First-principles data

Formula & Symmetry & Case & Theory & Remark & ΔE$_{sub}$ [eV] \\
\hline
PbFCl-type CaHCl & - & oxygen dopant on a chlorine site (O$_{\mathrm{Cl}}$), 1/16 substitution & AM05 & doubtful: it includes the strain energy of another functional's geometry & 1.98 \\
scheelite-type BaWO$_4$ & I4$_1$/a & iron dopant on a tungsten site (Fe$_{\mathrm{W}}$), 1/4 substitution & DFT-HSE06 & - & 7.18 \\
Sc$_2$C & P$\bar{3}$m1 & lanthanum dopant on a scandium site (La$_{\mathrm{Sc}}$), 1/18 substitution & DFT-HSE06 & - & 1.21 \\
Ba2HfSe4 & P21/m & Zr substituting for Hf, 1 in 4 & DFT-r2SCAN & - & -0.03 \\
YZr$_4$Ru$_5$ & P4/mmm & scandium dopant on an yttrium site (Sc$_{\mathrm{Y}}$), 1/4 substitution & PET-OMat-S (machine-learned potential) & - & -0.45 \\
B$_4$PAsSb$_2$ & Pmm2 & tellurium dopant on an arsenic site (Te$_{\mathrm{As}}$), 1/8 substitution & DFT-PBEsol & doubtful & 1.63 \\
4Hb-TaS2 & P63/mmc & Rh substituting for Ta (site 1 of 2), 1 in 12 & DFT (LDA) & doubtful: it includes the strain energy of another functional's geometry & 1.94 \\
InAl$_3$P$_2$As$_2$ & P1 & silicon dopant on a phosphorus site (Si$_{\mathrm{P}}$) (next to 3 Al and 1 In), 1/12 substitution & DFT-PBEsol & - & 2.04 \\
Ba2Mg4GaSn3 & C222 & Al substituting for Mg (site 2 of 3), 1 in 12 & GAM & doubtful: it includes the strain energy of another functional's geometry & 0.83 \\
AgCu6 & I4/mmm & In substituting for Ag, 1 in 5 & DFT-r2SCAN & - & -0.15 \\
GdAuCu$_4$ & F$\bar{4}$3m & zinc dopant on a copper site (Zn$_{\mathrm{Cu}}$), 1/16 substitution & DFT-HSE06 & doubtful: it includes the strain energy of another functional's geometry & -0.27 \\
LaIrAl$_2$ & R3m & nickel dopant on an aluminum site (Ni$_{\mathrm{Al}}$) (site 2 of 2), 1/16 substitution & DFT-PBEsol & - & 0.30 \\
Ba$_2$CaMg$_3$ & P4/mmm & hafnium dopant on a calcium site (Hf$_{\mathrm{Ca}}$), 1/4 substitution & DFT-PBEsol & - & 1.44 \\
CsCl-type PdAl & - & zirconium dopant on a palladium site (Zr$_{\mathrm{Pd}}$), 1/16 substitution & MS-PBEl & doubtful: it includes the strain energy of another functional's geometry & 2.39 \\
Ba$_3$Pt$_3$Ga & P$\bar{1}$ & lanthanum dopant on a barium site (La$_{\mathrm{Ba}}$) (next to 2 Ga and 6 Pt), 1/12 substitution & DFT-PBEsol & - & -0.52 \\
C49 TiSi2 & Cmcm & Pt substituting for Si (12-fold site), 1 in 20 & DFT (LDA) & doubtful: it includes the strain energy of another functional's geometry & 0.15 \\